Computed values

the gas-phase reaction AlH2(NMe2) → AlH + HNMe2 | r2SCAN-D4//PBE0-D3(BJ) (remark: not checked against measurements) | reaction enthalpy at 298 K 235.8 kJ/mol
F⁻ production by DEA to gas-phase SnF2(NH2)2 with SnF(NH2)2 as the neutral fragment | B2GP-PLYP-D3(BJ)//ωB97X-D3(BJ) (remark: not checked against measurements) | thermochemical threshold energy at 0 K 1.48 eV
wurtzite OZn (space group P63mc), interstitial hydrogen atom complexed with a copper substitutional on zinc, charge +1, Cs symmetry, local vibrational mode: the highest of 4, mainly a stretch of O-H | r2SCAN | isotope shift of the harmonic wavenumber (D in place of the defect's H) -966.7 cm-1 | harmonic H/D wavenumber ratio (D in place of the defect's H) 1.375 | isotope shift of the harmonic wavenumber (¹⁸O in place of ¹⁶O at an O 0.97 Å from the defect's H) -11.2 cm-1
h-BN, interstitial nickel atom | G₀W₀@r2SCAN + r2SCAN+rVV10 relaxation energies (remark: a lower state may be missing; less sure for a partly filled d or f shell; a charge may not be stable; the host's gap may be too narrow; not converged with the cell's size; not checked against measurements) | transition level above valence band (0/-2) 5.73 eV
HfO2 (space group P42/nmc), H on O's site, in the growth that favours it most, with chemical potentials relative to the elements of -0.71 eV for H and -5.52 eV for O | r2SCAN with HSE06 band edges (remark: not checked against measurements) | formation energy with Fermi level at valence band top (charge +3) -10.65 eV | formation energy with Fermi level at valence band top (charge +1) -4.19 eV | formation energy with Fermi level in mid gap -1.10 eV
the reaction CH3C(C)CH* → CH3CC* + CH* on Ru(10-11) | rev-vdW-DF2 (remark: not checked against measurements) | reaction energy (each species adsorbed separately) -0.68 eV
Ga-O bond breaking by H2O2(aq), without O-O scission, in Ga2O3 modeled as a Ga(OH)F(H2O)-OGa(OH)2(H2O) cluster, 3 added explicit waters, c(etchant) = 1 mol/L, via initial addition of the new group to the metal | ωB97M-V/SMD//B3LYP-D4 (remark: this method missed its lab check; includes the metal's uptake of water; the metal may hold too few waters; forms with a further bridge, which can be much lower, were left out) | Gibbs energy of the reactant complex relative to the separated reactants (25 °C) -6.2 kJ/mol | Gibbs energy of the first transition state relative to the separated reactants (Ga-O forms, 25 °C) 14.1 kJ/mol | Gibbs energy of the intermediate relative to the separated reactants (with the bond whole and a new group other than water on the metal, 25 °C) 2.1 kJ/mol | Gibbs energy of the second transition state relative to the separated reactants (Ga-O breaks, 25 °C) 41.8 kJ/mol | Gibbs energy of the product complex relative to the separated reactants (25 °C) 15.6 kJ/mol
Ta(NMe2)5 adsorbed on hydroxylated anatase TiO2(001), with 4.7 terminal OH per nm², coverage 0.78 per nm², reacted: TaC10H31N5 (with H from the surface, on O) | HSE06-D3//r2SCAN+rVV10 (remark: not checked against measurements; the real surface's reconstruction is left out; other products may be lower) | reactive adsorption energy from the gas (negative if exothermic) -1.99 eV
low-density non-crystalline InGaZnO4 (mass density 5.53 g/cm³), O atom (bonded to 1 In, 1 Ga and 1 Zn at 1.83 to 2.16 Å), sample 7, generated by quenching, no defect introduced | r2SCAN (remark: such values missed their lab check; a learned potential made the glass) | quadrupole coupling C_Q of ¹⁷O 4.00 MHz | field-gradient asymmetry η 0.78
otherwise clean pseudomorphic Si0.5Ge0.5(001)-2×1 on Si (−2.0% in-plane strain), reaction H* + H* → H2(g) (recombinative desorption) at neighbouring atoms of two dimers in one row (Ge-H and Ge-H), cell cross-section 2.36 nm² parallel to the surface | rev-vdW-DF2//r2SCAN+rVV10 (remark: r2SCAN+rVV10 missed its lab check on barriers; a state with two lone dangling bonds may have a lower, spin-polarized form; one random arrangement of the alloy) | activation barrier 1.19 eV | reverse barrier (from the adsorbed products) 0.61 eV
aqueous-phase scission of the silicon–germanium bond in SiH2(GeH3)-GeH3 (a molecular model for SiGe) by the OH⁻ ion, associative pathway, 3 additional explicit waters, etchant concentration 1 mol/L | ωB97M-V/SMD//B3LYP-D4 (remark: this method missed its lab check; ωB97M-V's barriers for Ge and SiGe are far above those from measured etch rates) | gas-phase electronic part of the Gibbs energy barrier at 25 °C -85.9 kJ/mol | continuum solvation part of the Gibbs energy barrier at 25 °C 69.3 kJ/mol | zero-point part of the Gibbs energy barrier at 25 °C 12.3 kJ/mol | thermal enthalpy part of the Gibbs energy barrier at 25 °C -3.1 kJ/mol | entropic (-TΔS) part of the Gibbs energy barrier at 25 °C 59.2 kJ/mol
gas-phase reaction In(vinyl)Cl2 → InCl2 + vinyl | PBE0-D3(BJ) (remark: not checked against measurements) | bond dissociation enthalpy at 298 K 278.8 kJ/mol | reaction entropy at 298 K and 1 bar 170 J/(mol K)